formula, theory, computed band gap [eV], lab value
c-BN, HSE06, 5.79, "band gap = 6.27 eV (β, indirect)"